DFT results

formula & symmetry & case & theory & near-Fermi-level density of states (DOS, window half-width ≈ 0.4 eV) [states/eV per atom] \\
\hline
MoP & P63/mmc & - & HSE06 & 0.319 \\
In4AlBP2Bi4 & C222 & 1 + 1 superlattice & PBEsol & 0.133 \\